Calculated properties

We ran harmonic transition-state theory on optB88-vdW//rev-vdW-DF2 on the CH3C(O)CHC(CH2)O + O → CH2C(O)CHC(CH2)O + OH reaction with all species adsorbed on Pt(111) (remark: the same calculation in rev-vdW-DF2 missed its lab check on barriers; the barrier may be too low, as DFT didn't follow the whole path) and found that its log10 of the forward rate constant in s⁻¹ (200 °C, per site at unit coverages) is 2.4, its log10 of the forward rate constant in s⁻¹ (300 °C, per site at unit coverages) is 4.0, its log10 of the forward rate constant in s⁻¹ (400 °C, per site at unit coverages) is 5.2 and its log10 of the backward rate constant in s⁻¹ (300 °C, per site at unit coverages) is 4.8.
We ran harmonic transition-state theory on r2SCAN+rVV10//rev-vdW-DF2 on the surface reaction TiBr2(ads) → TiBr(ads) + Br(ads) on C49-TiSi2(021) with Si termination (lattice parameters a < c < b) (remark: the same calculation in rev-vdW-DF2 missed its lab check on barriers) and found that its log10 of the forward rate constant in s⁻¹ (200 °C) is 10.4, its log10 of the forward rate constant in s⁻¹ (300 °C) is 10.8, its log10 of the forward rate constant in s⁻¹ (400 °C) is 11.0 and its log10 of the backward rate constant in s⁻¹ (300 °C, per site at unit coverages) is 7.9.
We ran harmonic transition-state theory on r2SCAN+rVV10//rev-vdW-DF2 on the reaction Ti(cyclo[CCHCHCHCH])(N(CH3)2)3* → Ti(N(CH3)2)3* + cyclo[CCHCHCHCH]* on Al-terminated γ-TiAl(110) (remark: the same calculation in rev-vdW-DF2 missed its lab check on barriers; the energy of spin polarization is rev-vdW-DF2's; a lower path, on which other bonds change too, may exist; the barrier may be too low, as DFT didn't follow the whole path; the slab's lower magnetic state isn't used) and found that its log10 of the forward rate constant in s⁻¹ (200 °C) is 5.8, its log10 of the forward rate constant in s⁻¹ (300 °C) is 6.9, its log10 of the forward rate constant in s⁻¹ (400 °C) is 7.7 and its log10 of the backward rate constant in s⁻¹ (300 °C, per site at unit coverages) is 1.2.
When NO* + * → N* + O* on Ru(0001), with * a surface site is calculated with harmonic transition-state theory on r2SCAN+rVV10//rev-vdW-DF2 (remark: the same calculation in rev-vdW-DF2 missed its lab check on barriers), the log10 of the forward rate constant in s⁻¹ (200 °C) is 3.9, the log10 of the forward rate constant in s⁻¹ (300 °C) is 5.5, the log10 of the forward rate constant in s⁻¹ (400 °C) is 6.6 and the log10 of the backward rate constant in s⁻¹ (300 °C, per site at unit coverages) is -17.3.
When MoO2(CH3)I* → MoO2I* + CH3* on Mo(321) is calculated with harmonic transition-state theory on rev-vdW-DF2 (remark: this method missed its lab check on barriers; only an estimate, as no saddle converged), the log10 of the forward rate constant in s⁻¹ (200 °C) is 7.4, the log10 of the forward rate constant in s⁻¹ (300 °C) is 8.5, the log10 of the forward rate constant in s⁻¹ (400 °C) is 9.3 and the log10 of the backward rate constant in s⁻¹ (300 °C, per site at unit coverages) is 5.5.
When the reaction Hf(N(CH3)2)* → Hf* + N(CH3)2* on Hf/N-terminated HfN(100) is calculated with harmonic transition-state theory on optB88-vdW//rev-vdW-DF2 (remark: the same calculation in rev-vdW-DF2 missed its lab check on barriers; the program warned about an electronic state), the log10 of the forward rate constant in s⁻¹ (200 °C) is 0.2, the log10 of the forward rate constant in s⁻¹ (300 °C) is 2.4, the log10 of the forward rate constant in s⁻¹ (400 °C) is 3.9 and the log10 of the backward rate constant in s⁻¹ (300 °C, per site at unit coverages) is 8.3.
When BO_ads → B_ads + O_ads on NiSi2(111), Si-terminated is calculated with harmonic transition-state theory on r2SCAN+rVV10//rev-vdW-DF2 (remark: the same calculation in rev-vdW-DF2 missed its lab check on barriers), the log10 of the forward rate constant in s⁻¹ (200 °C) is -11.5, the log10 of the forward rate constant in s⁻¹ (300 °C) is -7.2, the log10 of the forward rate constant in s⁻¹ (400 °C) is -4.1 and the log10 of the backward rate constant in s⁻¹ (300 °C, per site at unit coverages) is 9.7.
When the reaction BHOC(CH3)(CHC(CH3)(O))* → BOC(CH3)(CHC(CH3)(O))* + H* on Cu(111) is calculated with harmonic transition-state theory on rev-vdW-DF2 (remark: this method missed its lab check on barriers), the log10 of the forward rate constant in s⁻¹ (200 °C) is 10.0, the log10 of the forward rate constant in s⁻¹ (300 °C) is 10.6, the log10 of the forward rate constant in s⁻¹ (400 °C) is 11.1 and the log10 of the backward rate constant in s⁻¹ (300 °C, per site at unit coverages) is 10.2.
We ran harmonic transition-state theory on rev-vdW-DF2 on Al(CH3)ClF* dissociation to Al(CH3)F* + Cl* on the RhAl(110) surface exposing both Al and Rh (remark: this method missed its lab check on barriers) and found that its log10 of the forward rate constant in s⁻¹ (200 °C) is 10.6, its log10 of the forward rate constant in s⁻¹ (300 °C) is 11.0, its log10 of the forward rate constant in s⁻¹ (400 °C) is 11.2, its log10 of the backward rate constant in s⁻¹ (300 °C, per site at unit coverages) is 10.0 and its log10 of the reaction probability per collision from the gas (300 °C) is 0.0.
When the H-transfer step from adsorbed CH3CH2CH2CH2 to the Rh(211) surface, CH3CH2CH2CH2* → CH3CH2CH2CH* + H* is calculated with harmonic transition-state theory on rev-vdW-DF2 (remark: this method missed its lab check on barriers), the log10 of the forward rate constant in s⁻¹ (200 °C) is 10.6, the log10 of the forward rate constant in s⁻¹ (300 °C) is 11.1, the log10 of the forward rate constant in s⁻¹ (400 °C) is 11.4 and the log10 of the backward rate constant in s⁻¹ (300 °C, per site at unit coverages) is 8.4.
We ran harmonic transition-state theory on optB88-vdW//rev-vdW-DF2 on H2O* dissociation to OH* + H* on the CoAl(110) surface exposing both Al and Co (remark: the same calculation in rev-vdW-DF2 missed its lab check on barriers) and found that its log10 of the forward rate constant in s⁻¹ (200 °C) is 8.9, its log10 of the forward rate constant in s⁻¹ (300 °C) is 9.4, its log10 of the forward rate constant in s⁻¹ (400 °C) is 9.9, its log10 of the backward rate constant in s⁻¹ (300 °C, per site at unit coverages) is -0.2 and its log10 of the reaction probability per collision from the gas (300 °C) is -1.9.
We ran harmonic transition-state theory on optB88-vdW//rev-vdW-DF2 on the reaction Ir(EtCp)(chd)* → Ir(cyclo[C(CHCH3)CHCHCHCH])(chd)* + H* on Ir(111) precovered with 1.2 (EtCp) per nm² (1.61 nm² cell, chd: 1,3-cyclohexadiene) (remark: the same calculation in rev-vdW-DF2 missed its lab check on clean surfaces' barriers; may be too fast, as any rise to the separated fragments isn't counted) and found that its log10 of the forward rate constant in s⁻¹ (200 °C) is 4.8, its log10 of the forward rate constant in s⁻¹ (300 °C) is 6.3 and its log10 of the forward rate constant in s⁻¹ (400 °C) is 7.3.